Calculated properties

Formula & Space group & Case & Theory & Result \\
\hline
Li2Zr5O2 & R3m, no. 160 & - & r²SCAN, with faces that a learned potential relaxed and DFT didn't & formation energy of a 5 nm nanoparticle from MLIP-relaxed slabs (no DFT relaxation) -1.097 eV/atom \\
Li4WO5 & P-1, no. 2 & - & r²SCAN, quasi-harmonic to first order & mean linear thermal expansion coefficient at room temperature from r2SCAN 25.8 ppm/K; average Grüneisen parameter at room temperature (r2SCAN) 1.86; (∂P/∂T)_V at room temperature (r2SCAN) 6.40 MPa/K \\
Al4Sb2Te2Se & Cc, no. 9 & - & hybrid DFT (HSE06) & theoretical bandgap energy 2.29 eV \\
ThSi2-type yttrium disilicide & - & - & r²SCAN, harmonic & lowest zone-center optical phonon frequency from r2SCAN (imaginary modes shown as negative) 112 cm-1; r2SCAN wavenumber of the highest optical mode at Γ excluding the non-analytical term 427 cm-1; DFT (r2SCAN) frequency of the lowest-lying period-doubling lattice mode (imaginary taken as negative) 49 cm-1; most negative vibrational frequency with the r2SCAN meta-GGA (0 if all frequencies are real) 0 cm-1; maximum phonon frequency (r2SCAN) 427 cm-1; average phonon frequency ⟨ω⟩ calculated with r2SCAN 214 cm-1 \\
Fe2MnAl(100) surface & I4/mmm, no. 139 & - & DFT (r2SCAN) & work function 4.15 eV \\
CuNiMnO4 & P4122 & - & r²SCAN+U & compression modulus 181 GPa \\
KSc12Mg12B42 & P6/mmm, no. 191 & - & r²SCAN+rVV10 & D_calc 2.78 g/cm3; formation energy with respect to competing phases 30 meV atom⁻¹; E_coh per atom 5.59 eV/atom; N(E_F) 0.19 per eV per atom \\
LuNiSn2(100) surface & Pnma, no. 62 & - & RPBE & C adsorption energy (RPBE) 2.40 eV; RPBE E_ad(CH3) 0.66 eV; RPBE adsorption energy difference ΔE_C − ΔE_CH3 1.74 eV \\
Hg2Mo3I7Br & P-1, no. 2 & - & r²SCAN+rVV10 & shear modulus 6 GPa; Young's modulus 15 GPa \\
CsTh2P3 & P-3m1, no. 164 & - & hybrid DFT (HSE06) & ΔE_f -1.30 eV/atom \\
Ta2RuPtAlSb & R3m & neutral Pt vacancy & DFT (r2SCAN) & change in net magnetic moment per vacancy 0.00 μB \\
Ca8Ti7H4O20 & P1, no. 1 & - & r²SCAN+U & D_calc 3.59 g/cm3; formation energy with respect to competing phases 51 meV atom⁻¹ \\
Mg4GeS2 & Fd-3m & (211) surface & DFT (r2SCAN) & specific surface energy 0.45 J m-2 \\
Th2CAs & R-3m & - & DFT (r2SCAN) & theoretical bandgap energy 0.00 eV \\
Zr2AlSi3(102) surface & Amm2, no. 38 & - & DFT (r2SCAN) & specific surface energy 1.67 J m-2 \\
Y2Si3(111) surface & Amm2, no. 38 & - & r²SCAN+rVV10 & specific surface energy 1.16 J m-2 \\
zinc thiogallate & Fd-3m, no. 227 & - & DFT (r2SCAN) & theoretical minimum vertical gap between the valence and conduction bands 1.92 eV \\
Sc4Ag3Zn3 & P4/mmm, no. 123 & - & DFT (r2SCAN) & theoretical bandgap energy 0.00 eV \\
SrZnSn2O6 & P42/nmc, no. 137 & - & hybrid DFT (HSE06) & theoretical minimum vertical gap between the valence and conduction bands 3.17 eV \\
Fe2Co2NiAl5 & P4/mmm, no. 123 & - & DFT (r2SCAN) & atomic volume 11.9 Å^3/atom \\
Sc2Fe3Al & R-3m, no. 166 & - & DFT (r2SCAN) & atomic volume 15.3 Å^3/atom \\
Cu15Al16RhTe16S16 & P1, no. 1 & no spin & B3LYP & D_calc 4.41 g/cm3 \\
Cu2CdGe3S8(11-23) surface & R-3m, no. 166 & - & DFT (r2SCAN) & specific surface energy 0.33 J m-2 \\
Ca3Y2Hf7Al2Te5 & I4/mmm, no. 139 & - & DFT (PBEsol) & net spin moment 0.00 Bohr magnetons per atom \\
Eu3GaO & P4/mbm & - & DFT (r2SCAN) & compression modulus 51 GPa \\
BaIrIn6 & P4/mmm, no. 123 & - & DFT (r2SCAN) & shear modulus 29 GPa; Young's modulus 75 GPa \\
GaAl2RhO6 & R3, no. 146 & - & hybrid DFT (HSE06) & theoretical minimum vertical gap between the valence and conduction bands 4.38 eV; D_calc 5.78 g/cm3; formation energy with respect to competing phases 50 meV atom⁻¹ \\
V5Cr2Hg2 & I4/mmm & - & DFT (r2SCAN) & net spin moment 0.24 Bohr magnetons per atom \\
barium pentatitanate & P21/c, no. 14 & - & DFT (r2SCAN) & ΔE_f -3.37 eV/atom \\
Hf4Ta2Mo4Pb3 & P4/mmm, no. 123 & - & DFT (r2SCAN) & compression modulus 104 GPa \\
PtBe3(112) surface & I4/mmm, no. 139 & - & RPBE & H adsorption energy (RPBE) -0.54 eV \\
Cu2Ga2Te3S & C2, no. 5 & - & r²SCAN+rVV10 & ΔE_f -0.39 eV/atom \\